DFT results

bare W(110) versus amorphous SiO2 with 4.1 OH per nm², initial uptake of trimethylaluminium after the inhibitor acetic acid (100 Pa; a full layer wherever it stays), precursor at 10 Pa
functional: transition-state theory on r2SCAN+rVV10 (no better than guessing on published processes)
remark: this method missed its lab check on sticking probabilities; first steps on ideal surfaces, not a film's selectivity; one patch of a glass that a learned potential made; the limits are for a further step that takes 1 s or no time; the slab has a lower form; this approach missed its lab check on selectivity; uptake on SiO2 may be too low; uptake on W(110) is rough
lower limit of log_10[R_uptake(W(110))/R_uptake(SiO₂)] at 150 °C: -25.0
lower limit of log_10[R_uptake(W(110))/R_uptake(SiO₂)] at 250 °C: -20.0
log10(uptake rate on W(110) / uptake rate on SiO₂) at 150 °C, upper limit: 3.5
log10(uptake rate on W(110) / uptake rate on SiO₂) at 250 °C, upper limit: -14.0